Q: What does DFT-r2SCAN give for Bi3FeO7 in P21?
A: The TDDFT reflectance at 58.4 nm is 8.2 %, the TDDFT reflectance at 30.4 nm is 0.67 %, the TDDFT absorption depth at 58.4 nm is 10.9 nm and the TDDFT absorption depth at 30.4 nm is 15.1 nm.

Q: What does DFT (LDA) give for tetragonal YCu2Sn2 in P4/nmm, No. 129?
A: The TDDFT reflectance at 58.4 nm is 0.60 %, the TDDFT reflectance at 30.4 nm is 0.54 %, the TDDFT absorption depth at 58.4 nm is 37.0 nm and the TDDFT absorption depth at 30.4 nm is 18.2 nm.